Calculated properties

* SrAg6F8 (R-3), +3% uniaxial strain along [1-100], other dimensions held: hybrid DFT (HSE06) calculated band gap 2.32 eV
* CsNaOsO4 (I-4): hybrid DFT (HSE06) calculated band gap 2.53 eV
* Sr3PCl3 (Pm-3m, no. 221), at the lattice parameters of Ca3PCl3: TPSSh calculated band gap 1.77 eV
* 2H-YCuO2, shear strain of +1.2% between the [11-20] and [1-100] directions: WC calculated band gap 2.65 eV [expt.: unstrained YCuO2 (phase not stated): optical gap 3.5 eV]
* NaCaCdInBr6 (R3, no. 146): DFT (PBEsol) calculated band gap 2.16 eV
* Zr8AgAuIn2 (C2/m): HISS calculated band gap 0.00 eV
* SnMg3SeTe3 (Pmm2): HISS calculated band gap 1.38 eV
* LiAgAl2Te3Se (Cm, no. 8): hybrid DFT (HSE06) calculated band gap 1.79 eV
* BaSnZr2O6 (Imm2, no. 44): hybrid DFT (HSE06) calculated band gap 3.62 eV
* SiTe2 (Ibam), +0.75% biaxial strain in the (001) plane: r2SCAN+D3(BJ) calculated band gap 0.47 eV
* TiPt8 (I4/mmm): hybrid DFT (HSE06) calculated band gap 0.00 eV
* ordered LiCl0.5I0.5 (I-42d, no. 122), biaxially strained by +1.5% in the (001) plane: PBE0 calculated band gap 6.16 eV